Simulation summary

Formula & Space group & Case & Method & Result \\
\hline
GeBi2S2Te2 & - & nanosheet & DFT (LDA) & EA 5.12 eV \\
Si2GeO6 & C222 & at 2.5 GPa & PBEsol+D3(BJ) & calculated minimum direct band gap 4.703 eV \\